hexagonal CuIn (#191) was studied in r²SCAN, where its states at the Fermi level equals 0.32 per eV per atom.
Within r²SCAN+rVV10, La4SnBi2Se (P2/m) is found to have a states at the Fermi level of 0.13 per eV per atom.
tetragonal La₂CoPt₃Si₄ (#115) was studied in r²SCAN, where its states at the Fermi level equals 0.42 per eV per atom.
Within r²SCAN, monoclinic La₂CeN₃ (#15) is found to have a states at the Fermi level of 0.57 per eV per atom.
ScMg (P4/nmm) was studied in r²SCAN, where its states at the Fermi level equals 0.59 per eV per atom.
orthorhombic La₂CrB₁₀ (#55) was studied in r²SCAN, where its states at the Fermi level equals 0.16 per eV per atom.
Hf6NiBi2 (P-62m) was studied in r²SCAN, where its states at the Fermi level equals 0.56 per eV per atom.
SrNi4In6 (I-42m) was studied in r²SCAN, where its states at the Fermi level equals 0.49 per eV per atom.
orthorhombic Ba₇Bi₃N₂ (#65) was studied in r²SCAN+rVV10, where its states at the Fermi level equals 0.34 per eV per atom.
Within r²SCAN, orthorhombic TaV₆Mo₅ (#65) is found to have a states at the Fermi level of 0.91 per eV per atom.
Within r²SCAN, La2Pd2GeBi (P-6m2) is found to have a states at the Fermi level of 0.58 per eV per atom.
CsCuCrTe2Se (P21/m) was studied in r²SCAN+rVV10, where its states at the Fermi level equals 0.26 per eV per atom.